## clean Ru(0001) surface, reaction [C4H9S]* + TiCl4 → Cl* + [C4H9S]TiCl3 at a full inhibitor layer of butanethiol (bound by BuSH → C4H9S* + ½ H2; 5.7 per nm²), cell footprint 1.57 nm², gas pressure set to 10 Pa
transition-state theory on rev-vdW-DF2//r²SCAN+rVV10 results
remark: not checked against measurements; from a constrained structure, not a true saddle; the top may be a constrained point on the way into the layer; with estimated vibrations
Arrhenius activation energy for reaction from the adsorbed state (250 °C): 2.81 eV
log10 of the rate constant from the adsorbed state in s⁻¹ at 250 °C: -15.0
log10 of the reaction probability per surface collision at 250 °C: -26.6

## planar-constrained hexagonal h-ZnO with 4.17% of the cations replaced by Be, relaxed lattice parameters and positions (zero stress), one Zn46Be2O48 SQS, no configurational averaging
r²SCAN+rVV10 results
volume/cation: 22.09 Å³
ratio of the c to the a lattice parameter: 1.327

## CH3I on Si-terminated C54-TiSi2(111)
detailed balance with unit sticking on optB88-vdW//rev-vdW-DF2 results
remark: the same calculation in rev-vdW-DF2 missed its lab check on binding energies
log10 of the rate constant for desorption in s⁻¹ at 200 °C: 9.7
log10 of the rate constant for desorption in s⁻¹ at 300 °C: 10.5
log10 of the rate constant for desorption in s⁻¹ at 400 °C: 11.1

## CHNH2(a) → CHNH(a) + H(a) on NiAl(110)-Al/Ni
harmonic transition-state theory on RPBE//rev-vdW-DF2 results
200 °C forward rate constant, log10(k/s⁻¹): 3.8
300 °C forward rate constant, log10(k/s⁻¹): 5.5
400 °C forward rate constant, log10(k/s⁻¹): 6.7
log10 of the reverse rate constant in s⁻¹ at 300 °C, per site at unit coverages: 2.8

## baddeleyite-type HfO2, oxygen-site carbon, O site with Hf coordination number 3 and average bond distance 2.08 Å, supercell moment 0 μB for charge +4, 1 μB for charge +3, metastable atomic arrangement for charge +4
HISS results
remark: it has rearranged away from the named sites
mass-weighted structural difference ΔQ = (Σ mi ΔR_i²)^½ between charge states +4 and +3: 3.10 amu^½ Å
largest shift in atomic position between the relaxed +4 and +3 charge states: 0.21 Å

## zinc-blende GeSi (F-43m, no. 216), germanium-site boron
DD-RSH-CAM results
remark: this method missed its lab check
upper limit of the stable charge-state range: 0.00 e
lower end of the stable charge-state range: -1 e

## amorphous InGaZnO4 with 6.9 OH groups/nm², surface O atom (bonded to H and Ga, and to Al of the adsorbate; donating an H bond to O; 0.1 Å above the adsorbate-free surface's top heavy atom) beside intact adsorbed AlMe3, at a coverage of 0.86/nm²
PBEsol ΔSCF on r²SCAN+rVV10 geometries results
remark: its lab check passed, but had no case like this; one small patch, and a learned potential made the glass; the surface is metastable, as it has a lower form; at best metastable, as a reacted form is lower
O 1s XPS binding energy referred to the vacuum level of the surface before adsorption and calibrated to a single measured peak: 537.11 eV
O 1s relative binding energy (substrate line set to zero): 2.46 eV

## Si-Si bond oxidation by peracetic acid in water (Si cluster model SiH2(OH)-SiH3), 3 additional explicit water molecules, 1 M etchant, stepwise oxidation
LC-ωPBE-D3(BJ)/SMD//B3LYP-D4 results
remark: this method missed its lab check; the change with temperature is unreliable
decadic logarithm of the Eyring–Polanyi rate per bond in s⁻¹ at 80 °C with etchant at 1 mol dm⁻³: -3.8

## hydroxylated α-cristobalite SiO2(101) (single silanols, 4.9 OH/nm²), Cl atom (in CH3Cl3Mo; bonded to Mo; one of 3 alike) of the adsorbed product of the step O-MoCl4* + AlMe3 → O-MoMeCl3* + AlMe2Cl (earlier: MoCl5 binds at O-H and loses Cl as HCl), at a coverage of 0.61/nm²
r²SCAN on r²SCAN+rVV10 geometries results
remark: the product may have lower forms
ground-state q_Bader(Cl): -0.45 e
QTAIM charge of Cl in the presence of the core hole, including the hole's charge: 0.11 e
adsorbate's uptake of Bader electrons in response to core ionisation (overstates the charge transfer): 0.15
range (max − min) of Cl 2p3/2 shifts over like atoms in the initial-state approximation: 0.34 eV

## shorted FeCAP made of (001)-oriented Pca21 Hf0.5Zr0.5O2 and Mo(110) electrodes, 8 cation planes thick, ordered alloy, bcc Mo strained to fit the film, single domain, polarization counted from cubic fluorite, with Si in place of all the outermost cations at its top interface, polarized toward the top interface
LDA on r²SCAN+rVV10 geometries results
remark: the same calculation in HSE06 missed its lab check; an interface reacted
n-type SBH (polarization away from the interface): 1.23 eV
Φn (P pointing toward the interface): 0.61 eV
depth of the valence-band maximum below the electrode Fermi level (P away from the interface): 2.74 eV
hole SBH at the interface on the head side of the polarization vector: 3.36 eV

## orthorhombic Hf0.5Zr0.5O2(100) on amorphous SiO2, O atom (bonded to 2 Zr at 2.10 to 2.20 Å and 2 Hf at 2.28 to 2.42 Å; 2.1 Å from the defect's centre; 2.5 Å into the orthorhombic Hf0.5Zr0.5O2 from the interface) at an O vacancy (charge +2; 3.0 Å into the orthorhombic Hf0.5Zr0.5O2 from the interface) in a stack
PBEsol ΔSCF on HSE06 geometries results
remark: atoms' shifts narrowly missed their lab check; one small model of the interface; the alloy is an ordered stand-in
core-level O 1s binding-energy shift (relative to the mean line inside the orthorhombic Hf0.5Zr0.5O2 without the defect): 0.56 eV
initial-state part of the O 1s shift (relative to the mean line inside the orthorhombic Hf0.5Zr0.5O2 without the defect): 0.63 eV
final-state part of the O 1s CLS vs. the mean line in the interior of defect-free o-Hf0.5Zr0.5O2: -0.07 eV

## ZnTe (F-43m), intrinsic stacking fault on (111), under 2% compressive biaxial strain in the plane
PBEsol on r²SCAN geometries results
−eΔφ across the fault, going toward the cation face (φ = electrostatic potential): -0.029 eV